{"compound": "dissociation equilibrium [Zr(C2O4)(H2O)6]²⁺ ⇄ H⁺ + [Zr(C2O4)(OH)(H2O)4]⁺ + H2O in aqueous medium", "system": "ligand, in any protonation state: oxalate", "method": "ωB97M-V/SMD//B3LYP-D4 with 12 explicit outer waters plus a DLPNO-CCSD(T) correction found without them", "remark": "the same calculation in ωB97M-V/SMD missed its lab check; the method's mean absolute error on like measurements is 1.9 log units", "acid dissociation constant (pKa) at 25 °C": -0.4}
{"compound": "acid dissociation [WO2(C2H4NO2)(C2H5NO2)(OH)] ⇌ [WO3(C2H4NO2)(C2H5NO2)]⁻ + H⁺ in water", "system": "ligand, in any protonation state: glycinate", "method": "PBE0-D3(BJ)/SMD//B3LYP-D4 with no outer waters and a literature proton hydration energy", "remark": "the same calculation in ωB97M-V/SMD missed its lab check; the method's mean absolute error on like measurements is 4.1 log units", "acid dissociation constant (pKa) at 25 °C": 6.1}
{"compound": "aqueous-phase process [Ce(HSO4)(H2O)8]³⁺ → [Ce(SO4)(H2O)7]²⁺ + H2O + H⁺", "system": "ligand, in any protonation state: sulfate", "method": "r2SCAN-D4/SMD//B3LYP-D4 with no outer waters and a literature proton hydration energy", "remark": "the same calculation in ωB97M-V/SMD missed its lab check; the method's mean absolute error on like measurements is 4.0 log units", "acid dissociation constant (pKa) at 25 °C": -13.7}
{"compound": "acid dissociation [Sr(C2O4)(H2O)6] ⇌ [Sr(C2O4)(OH)(H2O)5]⁻ + H⁺ in water", "system": "ligand, in any protonation state: oxalate", "method": "r2SCAN-D4/SMD//B3LYP-D4 with no outer waters and a literature proton hydration energy", "remark": "the same calculation in ωB97M-V/SMD missed its lab check; the method's mean absolute error on like measurements is 4.0 log units", "acid dissociation constant (pKa) at 25 °C": 16.3}
{"compound": "the aqueous equilibrium [Sn(SO4)(H2O)3] ⇌ [Sn(SO4)(OH)(H2O)2]⁻ + H⁺", "system": "ligand, in any protonation state: sulfate", "method": "LC-ωPBE-D3(BJ)/SMD//B3LYP-D4 with no outer waters and a literature proton hydration energy", "remark": "the same calculation in ωB97M-V/SMD missed its lab check; the method's mean absolute error on like measurements is 4.1 log units", "acid dissociation constant (pKa) at 25 °C": 5.6}
{"compound": "acid dissociation [Ce(C2O4)(H2O)6]²⁺ ⇌ [Ce(C2O4)(OH)(H2O)5]⁺ + H⁺ in water", "system": "ligand, in any protonation state: oxalate", "method": "PBE0-D3(BJ)/SMD//B3LYP-D4 with no outer waters and a literature proton hydration energy", "remark": "the same calculation in ωB97M-V/SMD missed its lab check; the method's mean absolute error on like measurements is 4.1 log units", "acid dissociation constant (pKa) at 25 °C": -1.2}
{"compound": "loss of H⁺ and H2O from the neutral complex [CeF4(H2O)4] to form [CeF4(OH)(H2O)2]⁻ in water", "method": "ωB97M-V/SMD//B3LYP-D4 with 12 explicit outer waters", "remark": "this method missed its lab check; the method's mean absolute error on like measurements is 1.6 log units", "acid dissociation constant (pKa) at 25 °C": 6.7, "standard Gibbs free energy of reaction at 25 °C [kJ/mol]": 38.1}
{"compound": "acid dissociation [Co(C2H5O7P2)(H2O)3] ⇌ [Co(C2H4O7P2)(H2O)3]⁻ + H⁺ in water", "system": "ligand, in any protonation state: 1-hydroxyethane-1,1-diphosphonate", "method": "ωB97M-V/SMD//B3LYP-D4 with 12 explicit outer waters", "remark": "this method missed its lab check; the method's mean absolute error on like measurements is 1.6 log units; a ligand is largely a radical, so the oxidation state is only formal", "acid dissociation constant (pKa) at 25 °C": 0.0, "standard Gibbs free energy of reaction at 25 °C [kJ/mol]": 0.2}
{"compound": "acid dissociation [La(NO3)(H2O)7]²⁺ ⇌ [La(NO3)(OH)(H2O)6]⁺ + H⁺ in water", "system": "ligand, in any protonation state: nitrate", "method": "r2SCAN-D4/SMD//B3LYP-D4 with 12 explicit outer waters", "remark": "the same calculation in ωB97M-V/SMD missed its lab check; the method's mean absolute error on like measurements is 2.6 log units", "acid dissociation constant (pKa) at 25 °C": 8.5}
{"compound": "aqueous-phase conversion of [Pt(C2H4NO2)(H2O)2]⁺ to [Pt(C2H4NO2)(OH)(H2O)] with release of H⁺", "system": "ligand, in any protonation state: glycinate", "method": "r2SCAN-D4/SMD//B3LYP-D4 with no outer waters and a literature proton hydration energy", "remark": "the same calculation in ωB97M-V/SMD missed its lab check; the method's mean absolute error on like measurements is 4.0 log units", "acid dissociation constant (pKa) at 25 °C": 2.6}
{"compound": "aqueous equilibrium [Ce(C3H2O4)2(H2O)4]⁻ ⇌ [Ce(C3H2O4)2(OH)(H2O)2]²⁻ + H2O + H⁺", "system": "ligand, in any protonation state: malonate", "method": "r2SCAN-D4/SMD//B3LYP-D4 with no outer waters and a literature proton hydration energy", "remark": "the same calculation in ωB97M-V/SMD missed its lab check; the method's mean absolute error on like measurements is 4.0 log units; Ce's f orbital was held fixed, which can move it by several kJ/mol", "acid dissociation constant (pKa) at 25 °C": 13.1}
{"compound": "acid dissociation [B(H2PO4)(OH)2] ⇌ [B(HPO4)(OH)2]⁻ + H⁺ in water", "system": "ligand, in any protonation state: phosphate", "method": "PBE0-D3(BJ)/SMD//B3LYP-D4 with no outer waters and a literature proton hydration energy", "remark": "the same calculation in ωB97M-V/SMD missed its lab check; the method's mean absolute error on like measurements is 4.1 log units", "acid dissociation constant (pKa) at 25 °C": 0.2}
{"compound": "acid dissociation [Fe(C2O4)(H2O)4] ⇌ [Fe(C2O4)(OH)(H2O)3]⁻ + H⁺ in water", "system": "ligand, in any protonation state: oxalate", "method": "PBE0-D3(BJ)/SMD//B3LYP-D4 with 12 explicit outer waters", "remark": "the same calculation in ωB97M-V/SMD missed its lab check; the method's mean absolute error on like measurements is 2.2 log units", "acid dissociation constant (pKa) at 25 °C": 6.1}
{"compound": "the aqueous equilibrium [La(HSO4)(H2O)7]²⁺ + H2O ⇌ [La(SO4)(H2O)8]⁺ + H⁺", "system": "ligand, in any protonation state: sulfate", "method": "PBE0-D3(BJ)/SMD//B3LYP-D4 with no outer waters and a literature proton hydration energy", "remark": "the same calculation in ωB97M-V/SMD missed its lab check; the method's mean absolute error on like measurements is 4.1 log units", "acid dissociation constant (pKa) at 25 °C": 1.2}
{"compound": "aqueous-phase conversion of [Mn(C2H7O7P2)(H2O)4]⁺ to [Mn(C2H6O7P2)(H2O)4] with release of H⁺", "system": "ligand, in any protonation state: 1-hydroxyethane-1,1-diphosphonate", "method": "r2SCAN-D4/SMD//B3LYP-D4 with no outer waters and a literature proton hydration energy", "remark": "the same calculation in ωB97M-V/SMD missed its lab check; the method's mean absolute error on like measurements is 4.0 log units", "acid dissociation constant (pKa) at 25 °C": -2.1}
{"compound": "dissociation equilibrium [Co(C2HO4)(H2O)5]²⁺ ⇄ H⁺ + [Co(C2O4)(H2O)4]⁺ + H2O in aqueous medium", "system": "ligand, in any protonation state: oxalate", "method": "ωB97M-V/C-PCM//B3LYP-D4 with no outer waters and a literature proton hydration energy", "remark": "the same calculation in ωB97M-V/SMD missed its lab check", "acid dissociation constant (pKa) at 25 °C": -16.4}